Computed values

An H atom (of a hydroxyl; nearest O at 0.975 and 2.26 Å; its O has Ga at 1.98 Å (which has 5 O), In at 2.21 Å (5 O), In at 2.54 Å (6 O)) at interstitial H (charge +1; as a hydroxyl; nearest metals Ga at 2.5 Å, In at 2.7 Å, In at 2.8 Å, Ga at 3.1 Å and In at 3.1 Å) in amorphous InGaZnO4 was studied in DFT (r2SCAN) (remark: such values missed their lab check, which had only other elements; a learned potential made the glass), where its NQCC C_Q for ²H equals 0.270 MHz and its ηQ equals 0.03.